MoF6 adsorbed on a full inhibitor layer of acetic acid (bound by AcOH + OH* → C2H3O2* + H2O; 3.4 per nm²), less one molecule per cell, on a-SiO2 slab with 4.1 surface OH per nm² (in-plane cell area 1.45 nm²) was studied in optB88-vdW//r2SCAN+rVV10 (remark: not checked against measurements; one patch of a glass that a learned potential made; the slab has a lower form), where its molecular adsorption energy (negative if bound) equals -0.31 eV. a 3-atom Bi cluster on Ti(0001) (lowest form found, unreacted with the surface) was studied in GGA-PBEsol (remark: the same calculation in r2SCAN+rVV10 missed its lab check; the program warned about an electronic state; the slab's magnetism may be an artefact), where its binding energy per atom against isolated adatoms (positive if bound) equals 0.08 eV, its energy to detach one atom as an isolated adatom equals 0.14 eV and its binding energy per atom against free atoms (positive if bound) equals 4.56 eV. Within r2SCAN + transition-state theory with r2SCAN vibrations, OsAl [Pm-3m] (Al excess of 0.2 at.%) (remark: this method missed its lab check on diffusion in compounds; uses lower magnetic states in which it wasn't relaxed; a lower path may exist) is found to have a Arrhenius activation energy at 300 °C of the net-transport (not tracer) diffusivity of Al of 3.75 eV, a log10 of the net-transport (not tracer) diffusivity of Al in cm²/s at 100 °C of -54.7, a log10 of the net-transport (not tracer) diffusivity of Al in cm²/s at 300 °C of -37.0, a log10 of the net-transport (not tracer) diffusivity of Al in cm²/s at 400 °C of -32.1, a prefactor of the net-transport (not tracer) diffusivity of Al of 9e-05 cm²/s and an activation volume of the net-transport (not tracer) diffusivity of Al of 1.02 atomic volumes. Within r2SCAN+rVV10, single Mg atom on freestanding 1H-MoSe2 monolayer with one Se vacancy in the top Se layer (deposited from above, final relaxed position, 80 atoms in the periodic sheet) is found to have a highest filled level relative to the vacuum (on the atom's side) of -4.99 eV and a lowest empty level relative to the vacuum (on the atom's side) of -4.09 eV. an isolated Si⁰–Pd⁰ atom pair (state: lowest found, ratio: interaction energy / unscreened nuclear repulsion energy) was studied in scalar-relativistic r2SCAN (remark: not checked against measurements), where its screening function (0.2 Å apart) equals 0.248, its screening function (0.25 Å apart) equals 0.190, its screening function (0.3 Å apart) equals 0.150, its screening function (0.35 Å apart) equals 0.122, its screening function (0.4 Å apart) equals 0.0990 and its screening function (0.45 Å apart) equals 0.0797. Within r2SCAN+rVV10, one HF molecule in amorphous SiOCN with 11% H (modelled as Si40O40N18C10H14) (at one cell's bottleneck, in a ring of 12 Si, 1 C, 5 N and 6 O atoms, centred 2.33 Å from the nearest atom of the undisturbed glass, closest contact H to H 1.78 Å) (remark: the glass is a bond-switching model; for the intact gas, which may also react with the glass; one of the path's saddles is unconfirmed, so the barrier may be too low) is found to have a length of the hop over the barrier of 3.4 Å, a largest net move of an atom of the glass in the hop over the barrier of 0.4 Å, a barrier of that single hop from its shallower side (at coarser settings) of 0.34 eV and a barrier of that single hop from its deeper side (at coarser settings) of 0.43 eV. Within PBEsol ΔSCF on r2SCAN+rVV10 geometries, a Co atom (bonded to 7 C, and to Al of the surface) of intact adsorbed CoCp(CO)2 on pristine NiAl(110) (adsorbed at an areal density of 1.08/nm²) (remark: its lab check passed, but had no case like this; its calibration, in a metal, may not carry over; less sure for a transition metal in a compound) is found to have a core-level Co 2p3/2 binding energy (from the Fermi level, calibrated to one measured line) of 779.09 eV. The reaction O-H* + Ru(EtCp)(dmpd) → O-Ru(dmpd)* + EtCpH (Ru(EtCp)(dmpd) = (2,4-dimethylpentadienyl)(ethylcyclopentadienyl)ruthenium) on β-Si3N4(0001) surface terminated with 6.0 OH nm⁻² and 6.0 NH nm⁻² (1.50 nm² slab cell, gas phase at 10 Pa) was studied in transition-state theory on r2SCAN+rVV10 (remark: this method missed its lab check on sticking probabilities; the slab has a lower form; with estimated vibrations), where its log10 of the net rate per site in s⁻¹, ignoring competing reactions (150 °C) equals -17.9, its log10 of the net rate per site in s⁻¹, ignoring competing reactions (250 °C) equals -14.7, its log10 of the net rate per site in s⁻¹, ignoring competing reactions (350 °C) equals -12.3 and its log10 of the net rate per site in s⁻¹, ignoring competing reactions (450 °C) equals -10.6. Within HSE06 (partly with r2SCAN force constants) + T-matrix and Boltzmann transport, As_In in InN (1×10²⁰ cm⁻³ of defects in the +2 charge state, neglecting phonon-carrier scattering) (remark: the same calculation in r2SCAN missed its lab check on dopants that give free carriers; the defect's scattering is probably a little low) is found to have a lattice thermal conductivity at 300 K (perpendicular to c) of 68.5 W/(m K) and a lattice thermal conductivity at 300 K (along c) of 70.8 W/(m K). Within transition-state theory on optB88-vdW//r2SCAN+rVV10 (no better than guessing on published processes), the initial uptake of tetraisopropoxohafnium after the inhibitor aniline (100 Pa; a layer with a one-molecule gap in each cell wherever it stays) on bare W(110) vs. amorphous Si3N4, NH2 and NH densities 4.3 and 4.3 nm⁻² (gas-phase precursor at a pressure of 10 Pa) (remark: r2SCAN+rVV10 missed its lab check on sticking probabilities; first steps on ideal surfaces, not a film's selectivity; one patch of a glass that a learned potential made; the slab has a lower form; this approach missed its lab check on selectivity; uptake on W(110) may be too high) is found to have a log10 of the uptake rate on W(110) over that on Si3N4 (150 °C) of 0.0, a log10 of the uptake rate on W(110) over that on Si3N4 (250 °C) of 0.0 and a log10 of the uptake rate on W(110) over that on Si3N4 (350 °C) of 0.2. adsorbed NH + adsorbed O → adsorbed OH + adsorbed N over Rh(211) was studied in harmonic transition-state theory on r2SCAN+rVV10//rev-vdW-DF2 (remark: the same calculation in rev-vdW-DF2 missed its lab check on barriers; the slab's lower magnetic state isn't used), where its log10 of the forward rate constant in s⁻¹ (200 °C, per site at unit coverages) equals 8.9, its log10 of the forward rate constant in s⁻¹ (300 °C, per site at unit coverages) equals 9.6, its log10 of the forward rate constant in s⁻¹ (400 °C, per site at unit coverages) equals 10.0 and its log10 of the backward rate constant in s⁻¹ (300 °C, per site at unit coverages) equals 6.2. A nearest-neighbor B_Si–N_Si pair in Si (charge -1, spin 1/2, about C3v symmetry, nucleus: Si with 4 Si at 2.36 to 2.39 Å, 8.16 Å from the atom with the most spin, mean of 6 alike) was studied in HSE (remark: sensitive to the k-mesh; rough, as it's sensitive to the k-mesh; the isotropic part lacks core polarization), where its isotropic ²⁹Si hyperfine coupling a equals -4.90 MHz and its axial ²⁹Si hyperfine coupling b (A∥ = a + 2b) equals -0.09 MHz.